gas-phase reaction Si(allyl)(NMe2)3 → Si(NMe2)3 + allyl
functional: r²SCAN-D4//PBE0-D3(BJ)
remark: not checked against measurements
reaction enthalpy for bond cleavage at 298 K: 277.4 kJ mol⁻¹